DFT results

Compound & Symmetry & System & Functional & Result \\
\hline
Ag & C2/m & +2.4% biaxial strain in (001), no Poisson relaxation & MS2 & density of states within about 0.2 eV of the Fermi level 0.282 states/eV per atom; mean Fermi velocity 13.76 10⁵ m/s \\
cubic CoLaO3 & Pm-3m & - & DFT (r2SCAN) & density of states within about 0.2 eV of the Fermi level 0.830 states/eV per atom; spin polarisation near the Fermi level -80.29 % \\